Calculated properties

a-SiO2, surface OH number density = 4.1 per nm², etch step (*O)2SiF2 + HF(g) → (*O)SiF3 + *OH (HF breaking the Si-O back bond, with a neighbouring group of the surface as the proton's relay; once the site has reacted with 1 HF), initial bond lengths at one Si site: Si–F 1.57 and 1.57 Å, Si–O 1.61 and 1.61 Å, cell area 1.45 nm² by transition-state theory on ωB97M-V//r2SCAN+rVV10 (remark: r2SCAN+rVV10 missed its lab check on barriers; a higher saddle may lie on the way; one patch of a glass that a learned potential made; one site of one small amorphous model; the surface is metastable, as it has a lower form) → log10 of the pseudo-first-order rate constant in s⁻¹ per free site, from the gas at 1 Torr and 250 °C -9.1, log10 of the pseudo-first-order rate constant in s⁻¹ per free site, from the gas at 1 Torr and 600 °C -4.8, log10 of the rate coefficient in s⁻¹ for crossing the activation barrier from the adsorbed state, 25 °C -19.0, log10 of the rate coefficient in s⁻¹ for crossing the activation barrier from the adsorbed state, 250 °C -6.1, log10 of the rate coefficient in s⁻¹ for crossing the activation barrier from the adsorbed state, 600 °C 0.8
AlCl2 + O channel of gas-phase AlOCl2 dissociation by ωB97M-V//ωB97X-D3(BJ) (remark: not checked against measurements) → 0 K bond dissociation energy 4.64 eV